{"formula": "an In vacancy near the interface of HfO2 on In-terminated InAs(001)", "case": "3.5 Å into the InAs from interface 2, the lower cation-terminated (001) face of InAs against HfO2, at a site bonded to 4 As", "xc": "r2SCAN", "remark": "one site in one model; one charge is only metastable; not converged with the cell's size; the same calculation in HSE06 missed its lab check", "transition level above valence band of InAs (0/-1) [eV]": 0.01, "transition level above valence band of InAs (-1/-2) [eV]": 0.63}